Simulation summary

DFT-r2SCAN run on Ga4AsSb3 (Amm2), on the lattice of In4AsSb3 finished: average nearest-neighbor distance = 2.736 Å, average of the 4 shortest interatomic distances from the Ga site = 2.793 Å
DFT-PBEsol run on AlGa3O6 (Cm), +2% biaxial strain in the (010) plane, other dimensions held finished: average nearest-neighbor distance = 1.880 Å, minimum first-shell distance around O = 1.850 Å, distance from O to its farthest first-shell neighbor = 2.090 Å